DFT results

SbGaS2Se [Cm] by HSE (remark: doubtful) → hole effective mass (harmonic mean over directions) 0.953 m_e
CaPbSn2O6 [Fm-3m] by r²SCAN (remark: doubtful) → hole effective mass (harmonic mean over directions) 1.211 m_e
Sc2TaNbO8 [P2] by r²SCAN (remark: doubtful) → hole effective mass (harmonic mean over directions) 2.534 m_e
SrMoTeO6 [P312], in the SrMnTeO6 lattice by LDA+U (remark: doubtful) → hole effective mass (harmonic mean over directions) 2.909 m_e
Li2Ba2AsBi [P-6m2], in the Li2Ba2SbBi lattice by mBJ → hole effective mass (harmonic mean over directions) 0.320 m_e
orthorhombic KCNS by DFT-LDA (remark: doubtful) → hole effective mass (harmonic mean over directions) 1.259 m_e
CsNa4Cl5 [Immm] by TASK (remark: doubtful) → hole effective mass (harmonic mean over directions) 1.178 m_e
tetradymite-type Bi2Se2Te, +1.2% [0001] uniaxial strain by rev-vdW-DF2 → hole effective mass (harmonic mean over directions) 0.201 m_e, median energy of optical excitations 1.990 eV, E_strain 0.377 meV atom⁻¹, uniaxial normal stress (compression negative) 0.344 GPa